First-principles data

compound & functional & remark & theoretical optical band gap (Tauc) [eV] & index of refraction at 633 nm \\
\hline
amorphous La$_{0.9}$Zr$_{0.1}$O$_{1.55}$ & r²SCAN with HSE06's shift & a learned potential made the glass & 4.96 & 2.082 \\
amorphous Hf$_{0.58}$Sc$_{0.23}$Al$_{0.19}$O$_{1.79}$ & r²SCAN with HSE06's shift & a learned potential made the glass & 5.52 & 2.024 \\
amorphous La70Hf30 oxide & r²SCAN with HSE06's shift & a learned potential made the glass & 5.22 & 2.068 \\
amorphous Al$_{0.43}$B$_{0.23}$Na$_{0.22}$Si$_{0.12}$O$_{1.34}$ & r²SCAN with HSE06's shift & a learned potential made the glass & 6.01 & 1.539 \\
amorphous silicon oxynitride (N/(N+O) = 0.56) & r²SCAN with HSE06's shift & a learned potential made the glass & 4.83 & 1.821 \\
amorphous Si52B32P16 oxide & r²SCAN with HSE06's shift & a learned potential made the glass & 8.12 & 1.467 \\
amorphous Hf$_{0.57}$Al$_{0.23}$Zr$_{0.13}$La$_{0.07}$O$_{1.85}$ & r²SCAN with HSE06's shift & a learned potential made the glass & 5.49 & 2.018 \\
amorphous Si64Al26B10 oxynitride with 35% N & r²SCAN with HSE06's shift & a learned potential made the glass & 5.46 & 1.711 \\